Computed values

* Al7 B1 N8 (Cm), (0 1 0)-oriented surface: r2SCAN E_surf 2.74 J/m^2
* sigma-phase Ta2Al: r2SCAN heat of formation -0.30 eV/atom; vs measured: formation enthalpy = -34.2 kJ/mol, or -0.118 eV/atom (298 K, Knudsen effusion mass spectrometry)